Crystal; Space group; Case; Functional; Remark; Result
amorphous In-Ga-Zn-O (In:Ga:Zn = 4:1:1); -; "In atom (with a share of the trapped electrons; neighbours O at 2.10, 2.19, 2.21, 2.34 and 2.50 Å; nearest metal In at 2.74 Å; 2.72 Å from the defect) at interstitial H (charge -1; as a hydroxyl; nearest metals In at 2.6 Å, In at 2.7 Å, In at 2.7 Å, In at 3.0 Å and In at 3.1 Å)"; r²SCAN; "not checked against measurements; a learned potential made the glass; it may ionize in a larger cell; metals trap two of the electrons, and in HSE06 such forms are almost never as stable as charge +1; without the cell's charged background, about 0.2 eV higher per unit of positive charge; with the core hole its sign may differ"; "In 1s binding energy shift in the initial-state approximation, relative to the In mean in the pristine film 0.18 eV; In 1s BE shift (initial state only, same atom, defective minus pristine) -0.01 eV"
α-cristobalite SiO2(101) surface with 4.9 single silanol groups/nm²; -; "reaction O-Ta(NMe2)4* + N2H4 → O-Ta(NMe2)3(NHNH2)* + HNMe2 (co-reactant's ligand exchange; following O-H* + Ta(NMe2)5 → O-Ta(NMe2)4* + HNMe2; the grafted Ta is bonded to one O of the surface), 1.63 nm² supercell"; HSE06-D3(BJ)//r²SCAN+rVV10 with a ωB97M-V cluster correction; not checked against measurements; "energy change on reactant adsorption (adsorbed minus separated) -0.74 eV; energy of reaction ΔEr (reactants and products both separated) -0.24 eV; ΔE_rxn from separated reactants to products still adsorbed on the surface -1.24 eV; energy required to desorb the gaseous product 1.00 eV"
amorphous InGaZnO4 with 6.9 OH per nm²; -; "reaction O-H* + O-GaEt2* → (O)2GaEt* + C2H6 (later ligand exchange; following O-H* + GaEt3 → O-GaEt2* + C2H6; the grafted Ga is bonded to two O of the surface), 1.16 nm² cell"; HSE06-D3(BJ)//r²SCAN+rVV10; "not checked against measurements; includes a rearrangement after desorption; one patch of a glass that a learned potential made"; ΔE_des of the gaseous product -0.89 eV
the aqueous cleavage of the Si-Ge bond of SiH2(OH)-GeH3 (a cluster model of SiGe) by F⁻; -; 3 further explicit waters, etchant at 1 mol/L, associative path; PBE0-D3(BJ)/SMD//B3LYP-D4; "this method missed its lab check; no saddle was found, so a constrained structure stands in for it"; ΔG‡(TS1) vs. separated reactants (Si–F formation, 25 °C) 36.9 kJ/mol
zinc blende SiGe; F-43m, No. 216; Co at an interstitial site, an ordered alloy, charge 0, spin 3/2, about Td symmetry, nucleus: Si with 4 Ge at 2.40 Å, 7.21 Å from the atom with the most spin, mean of 4 alike; r²SCAN on HSE06 geometries; -; atomic spin population (Voronoi partitioning) 0.003 electrons
amorphous In-Zn oxide (In:Zn = 2:1); -; "O atom (bonded to 3 In; 3.72 Å from the defect) at two interstitial H from a split H2 (charge 0; as one H on metal and a hydroxyl; the metals nearest to either H are Zn at 1.6 Å, Zn at 2.4 Å, In at 2.5 Å, Zn at 2.6 Å and In at 2.7 Å)"; LAK on r²SCAN geometries; "such values missed their lab check; a learned potential made the glass"; ¹⁷O quadrupolar coupling constant C_Q 5.09 MHz
reaction Cu(hfac)(cod)* → Cu(CF3C(O)CC(CF3)O)(cod)* + H* on Al-terminated θ-CuAl2(001) precovered with 3.8 C2H5 per nm²; -; 1.83 nm² cell, cod: 1,5-cyclooctadiene, hfac: hexafluoroacetylacetonate; rev-vdW-DF2; "this method missed its lab check on clean surfaces' barriers; the surface itself rearranges; the layer rearranges into a higher form than its reference, and a lower one may exist; it binds differently on the clean surface"; change in apparent activation energy relative to the clean surface, both measured from the gas phase 1.19 eV
surface reaction Mo(N(CH3)2)4(NH3)* → Mo(N(CH3)2)4(NH2)* + H* on β-Mo2N(001) with mixed Mo/N termination; -; -; RPBE//rev-vdW-DF2; "the barrier may be far too high, as the path may not begin at the reactant's lowest pose; only an estimate, as no saddle converged"; activation barrier relative to the adsorbed reactant 0.61 eV